BSE on r2SCAN gives phosphorus oxynitride (PON) (Cc) a linear dichroism of the N K edge of 2.77 Mb and a depth of the N K edge's first peak under the conduction band by the Bethe-Salpeter equation of 1.2 eV.